First-principles data

r2SCAN + one-dimensional multiphonon theory with HSE06 coupling gives Mg on Si's site in β-Si3N4 (P63/m) (net spin 2 μB at charge 0 and 1 μB at charge -1) (remark: depends on the cell's size; from an extrapolated curve; near or past the s-wave limit, so it only shows fast capture; such values missed their lab check badly, and real capture can be far faster) a σ$_p$ (direct multiphonon, 300 K, q = -1) of 7e-13 cm².

r2SCAN + one-dimensional multiphonon theory with HSE06 coupling predicts that the F–H complex (F$_\text{O}$–H$_\text{i}$) in m-hafnia (on the O site with 3 Hf neighbours at a mean 2.08 Å, net spin 1 μB at charge +1 and 0 μB at charge 0, in a metastable form at charge +1) (remark: one charge is never the lowest (negative U); one vibration describes it poorly; the host also self-traps holes; such values missed their lab check badly, and real capture can be far faster) has a σ$_p$ (direct multiphonon, 300 K, q = 0) of 1.3e-15 cm².

DD-r2SCAN + one-dimensional multiphonon theory with HSE06 coupling predicts that interstitial C in α-quartz SiO2 (P3221) (net spin 0 μB at charge 0 and 1 μB at charge -1) (remark: one vibration describes it poorly; such values missed their lab check badly, and real capture can be far faster) has a direct MPE electron capture cross section at room temperature (initial charge 0) of 1.1e-22 cm².

DD-r2SCAN + one-dimensional multiphonon theory with HSE06 coupling predicts that a P dopant on an O site in bixbyite indium(III) oxide (No. 206) (net spin 1 μB at charge +2 and 0 μB at charge +1) (remark: it has rearranged away from the named sites; one charge is never the lowest (negative U); other routes probably dominate; such values missed their lab check badly, and real capture can be far faster) has a direct MPE electron capture cross section at room temperature (initial charge +2) of 9.9e-16 cm².